Mo2Se3Te in P3m1, +2.4% uniaxial strain along [11-20]; PBE+D3(BJ); energy relative to the unstrained cell: 5.456 meV/atom; uniaxial stress, positive in tension: 3.496 GPa
cubic SrF2 in Fm-3m, at 4 GPa; HSE06; calculated smallest direct gap: 9.236 eV
TiTaC₂ in R-3m, under biaxial strain of -0.5% in the (0001) plane; SevenNet-0 (machine-learned potential); volume: 10.7 Å³ per atom
InAl₅As₆ in P3m1, shear strain of +1.2% between the [1-100] and [11-20] directions; HSE06@PBE; calculated smallest direct gap: 1.792 eV
Li₄AgCuP₂ in R3m; PET-MAD-S 1.6 (machine-learned potential); elastic constant C44: 26.14 GPa
In3GaSb4 in P-43m; r2SCAN+rVV10 (remark: doubtful: so small a gap may close between the k-points); calculated band gap: 0.09 eV
Mo3CrCN3 in Pm, at 3 GPa; PBEsol; lattice constant a: 5.495 Å; lattice constant b: 2.813 Å; lattice constant c: 5.566 Å; density: 8.711 g/cm³; mean distance to the nearest neighbour: 2.097 Å; shortest distance from Mo to its first shell of neighbours: 2.090 Å
Mg₂SnTiO₆ in Pmm2; revPBE; mean electron mass: 0.52 electron masses
AuAlTe₂ in P-3m1; r2SCAN; volume: 24.5 Å³ per atom
FePS3 in C2/m; rev-vdW-DF2 (remark: not the ground state; doubtful: the gap is so narrow that the bands may be crossed or inverted); calculated band gap: 0.12 eV
TiTaMo₆ in P4/mmm, pressurized to 1.5 GPa; LDA; density of states within about 0.2 eV of the Fermi level: 0.581 states/eV per atom
BaSrZr2O6 in P4/mmm, +1.5% biaxial strain in the (001) plane; PET-MAD-S 1.6 (machine-learned potential); energy relative to the unstrained cell: 7.053 meV/atom; mean in-plane stress, positive in tension: 4.997 GPa
HfGe₃O₈ in P-42m; PBEsol; lowest optical phonon at the zone centre (negative if imaginary): -210.4 cm⁻¹; mean electronic relative permittivity: 5.165; long-wavelength refractive index (mean over directions): 2.272
CaPbTi₂O₆ in I-42m; MS2 (remark: doubtful); hole mass (harmonic mean over directions): 0.976 m_e
ScIn₂P₂Sb in P-6m2; LDA; volume: 27.8 Å³ per atom
Ga₃Al₃AsP₅ in P1, pressurized to 1 GPa; GLLB-SC; calculated smallest direct gap: 2.642 eV
NbZrS2Te2, sheet, -2.4% biaxial strain in its plane; r2SCAN+rVV10; density of states within about 0.2 eV of the Fermi level: 0.562 states/eV per atom
Mg₂SnGeO₆ in R3; LDA; mean electron mass: 0.33 electron masses
BaSrTiO4 in I4mm; r2SCAN; volume: 14.6 Å³ per atom
stannic sulfide in Fd-3m; HSE06@PBE; calculated smallest direct gap: 2.095 eV [experimental value: SnS2 (CdI2 type, P-3m1): smallest direct gap 2.88 eV (single crystal, forbidden direct transitions, optical absorption)]
ordered In₀.₅Al₀.₅N in P3m1, +1% (0001) biaxial strain, out-of-plane dimension fixed; LAK; mean electron mass: 0.19 electron masses
CSi5 in P3m1; PBEsol; density of states within about 0.2 eV of the Fermi level: 0.140 states/eV per atom; shear modulus (Hill average): 56.96 GPa; Young's modulus (Hill average): 144.1 GPa; elastic constant C11: 157.5 GPa; elastic constant C12: 53.61 GPa; elastic constant C13: 65.48 GPa
Sn₄S₅Se₂Te in Cm, under biaxial strain of +1.5% in the (001) plane; rSCAN; calculated smallest direct gap: 0.465 eV
CSi₃O₈ in P3m1; SevenNet-l3i5+D3(BJ) (machine-learned potential); energy of formation: -2.19 eV per atom
Fe₂Co₃Ni₃ in P-4m2, under biaxial strain of -1.6% in the (001) plane; PBE; net moment: 1.49 μB per atom
Sc2GaAl2N5 in C2/m; mBJ; mean electron mass: 0.59 electron masses
Fe₂Ta₄S₅Se₅ in Cm, spin-polarized, FM; r2SCAN+rVV10; calculated band gap: 0.00 eV
yttrium monoaluminate in I4/mcm; PBE (remark: without LO-TO splitting); top optical phonon: 774 cm⁻¹
copper dioxide in Fd-3m; PBEsol; net moment: 0.00 μB per atom
zinc-blende Si₀.₅Ge₀.₅, pressurized to 6 GPa; LDA; lattice constant a: 5.385 Å; density: 4.285 g/cm³; mean distance to the nearest neighbour: 2.332 Å; shortest distance from Si to its first shell of neighbours: 2.332 Å; longest distance from Si to its first shell of neighbours: 2.332 Å; change in volume: -5.955 %
chromium(III) nitride in I4/mmm, +2% [001] uniaxial strain, lateral dimensions fixed; PBEsol (remark: doubtful); density of states within about 0.4 eV of the Fermi level: 0.638 states/eV per atom
Sn₃Si₃C₄Ge₂ in P3m1, -3% strain applied along the [1-100] axis; rev-vdW-DF2; density of states within about 0.4 eV of the Fermi level: 0.143 states/eV per atom; energy relative to the unstrained cell: 7.461 meV/atom; uniaxial stress, positive in tension: -4.335 GPa